First-principles data

DFT-PBEsol predicts that trigonal In2Ga4PSb5 (P3m1, #156) has a formation energy per atom of -0.06 eV atom⁻¹.
DFT (LDA) predicts that the (11-20) surface of trigonal IrCu3Al6 (P3m1, #156) (8.3 Å film) (remark: doubtful: it includes the strain energy of another functional's geometry) has a surface energy σ of 1.68 J m-2.
rVV10 gives orthorhombic WMoSeTe3 (Pmn21, #31) a mean atomic volume of 25.3 A^3/atom.
DFT-r2SCAN gives a neutral Si vacancy in Fe13Si3 (Pm-3m) (32-atom cell) a N(E) within ~0.4 eV of E_F of 0.627 states/eV per atom, a spin polarization near the Fermi level of -38.99 %, a M_tot per cell of 64.9 μ_B and a maximum atom-resolved spin moment of 2.888 μ_B.